r²SCAN predicts that Cu3Au2Al [Cmmm] has a heat of formation of -0.13 eV per atom.
r²SCAN+rVV10 predicts that Na4Sc3CrTe8 [R-3m] has a heat of formation of -1.23 eV per atom.
r²SCAN predicts that Y2PdGa10 [I4/mmm] has a heat of formation of -0.45 eV per atom.
r²SCAN predicts that K4AcPu3O12 [I4/mmm] has a heat of formation of -2.71 eV per atom.
r²SCAN predicts that Hf2IrGe2 [P4/mbm] has a heat of formation of -0.78 eV per atom.
r²SCAN gives CrCoB [Pnma] a heat of formation of -0.22 eV per atom.
r²SCAN+rVV10 predicts that SrLaBi [I4/mmm] has a heat of formation of -0.94 eV per atom.
r²SCAN+rVV10 gives ZrGeSe3S [Cmc21] a heat of formation of -0.94 eV per atom.
r²SCAN gives LiHf2Al9 [P4/mmm] a heat of formation of -0.31 eV per atom.
r²SCAN gives Au3Zn4Ga [P4/mmm] a heat of formation of -0.15 eV per atom.
r²SCAN+rVV10 gives C10H9Cl4N3Pt [P21/m] a heat of formation of -0.20 eV per atom.
r²SCAN predicts that SrAu4Si [Cmcm] has a heat of formation of -0.44 eV per atom.